DFT results

We ran HSE06+D3 on double perovskite barium gadolinium niobate in I4/m and found that its formation energy per atom is -3.26 eV atom⁻¹.
We ran r²SCAN+D3 on galenobismutite (Bi$_2$PbS$_4$) and found that its formation energy per atom is -0.52 eV atom⁻¹.
When indium antimonide-I is calculated with MACE-MPA-0 (a learned potential that was trained on PBE), at its own relaxed structure and not DFT's, the formation energy per atom is -0.12 eV atom⁻¹. As measured, InSb (F-43m) has a formation enthalpy of -30.5 kJ/mol (cubic, 298 K).
We ran PBE+D3 on vacancy-ordered double perovskite cesium tellurium iodide and found that its formation energy per atom is -0.84 eV atom⁻¹.
When orthorhombic potassium thioantimonate is calculated with DFT (PBE), the formation energy per atom is -0.90 eV atom⁻¹.
When hexagonal erbium disilicide is calculated with revPBE, the formation energy per atom is -0.46 eV atom⁻¹.
We ran DFT (PBE) on SrBi2Nb2O9 in Cmc21 and found that its formation energy per atom is -2.29 eV atom⁻¹.
When Co$_3$LuB$_2$ in P6/mmm is calculated with r²SCAN0, the formation energy per atom is -0.30 eV atom⁻¹.